NiV₂O₁₀P₂ (P2₁/c) (at 600 K) was studied in r2SCAN+U, where its median MFP of heat-carrying phonons equals 16 nm, its median speed of heat-carrying phonons equals 3.6 km s⁻¹ and its median heat-carrier lifetime equals 3.8 ps.
FeBa₂As₂O₆ (C2/m) (at 300 K) was studied in r2SCAN+U, where its median MFP of heat-carrying phonons equals 16 nm, its median speed of heat-carrying phonons equals 2.3 km s⁻¹ and its median heat-carrier lifetime equals 4.8 ps.
Sc₂CaO₄ (Fd3̄m) (at 300 K) was studied in r2SCAN meta-GGA, where its median MFP of heat-carrying phonons equals 62 nm, its median speed of heat-carrying phonons equals 4.1 km s⁻¹ and its median heat-carrier lifetime equals 12 ps.
Ni₃K₂S₄ (Fddd) (at 300 K) was studied in r2SCAN meta-GGA, where its median MFP of heat-carrying phonons equals 7.9 nm, its median speed of heat-carrying phonons equals 2.0 km s⁻¹ and its median heat-carrier lifetime equals 4.0 ps.
Within r2SCAN meta-GGA, SnBeN₂ (Pna2₁) (at 600 K) is found to have a median MFP of heat-carrying phonons of 37 nm, a median speed of heat-carrying phonons of 3.4 km s⁻¹ and a median heat-carrier lifetime of 10 ps.
Within r2SCAN+rVV10, CaLa2Te4 (P2/m) (at 600 K) is found to have a median MFP of heat-carrying phonons of 13 nm, a median speed of heat-carrying phonons of 1.4 km s⁻¹ and a median heat-carrier lifetime of 8.9 ps.
Within r2SCAN meta-GGA, CdGe₂O₅ (P1̄) (at 300 K) is found to have a median MFP of heat-carrying phonons of 14 nm, a median speed of heat-carrying phonons of 2.7 km s⁻¹ and a median heat-carrier lifetime of 5.2 ps.
BeZnSe₂ (Pna2₁) (at 600 K) was studied in r2SCAN meta-GGA, where its median MFP of heat-carrying phonons equals 67 nm, its median speed of heat-carrying phonons equals 2.5 km s⁻¹ and its median heat-carrier lifetime equals 26 ps.
Within r2SCAN meta-GGA, NiGe₂ (Cmce) (at 300 K) is found to have a median MFP of heat-carrying phonons of 19 nm, a median speed of heat-carrying phonons of 2.5 km s⁻¹ and a median heat-carrier lifetime of 5.5 ps.
cementite-type Pd₃Si (at 300 K) was studied in r2SCAN meta-GGA, where its median MFP of heat-carrying phonons equals 11 nm, its median speed of heat-carrying phonons equals 2.0 km s⁻¹ and its median heat-carrier lifetime equals 5.2 ps.
Within r2SCAN+U, zinc-blende CoO (F-43m) (at 300 K) is found to have a median MFP of heat-carrying phonons of 140 nm, a median speed of heat-carrying phonons of 3.2 km s⁻¹ and a median heat-carrier lifetime of 37 ps.
NbFeNi₂O₆ (R3) (at 600 K) was studied in r2SCAN+U, where its median MFP of heat-carrying phonons equals 18 nm, its median speed of heat-carrying phonons equals 3.6 km s⁻¹ and its median heat-carrier lifetime equals 4.1 ps.